Computed values

According to PBE, orthorhombic cesium copper bromide (CsCu2Br3) (space group Cmcm) (using the CsCu2I3 cell parameters) (remark: without LO-TO splitting) has an ω_max(Γ) of 170 1/cm.

At the PBE level, cubic TiZrSrBaO6 (space group F-43m) shows a formation energy from the elements of -3.2 eV per atom.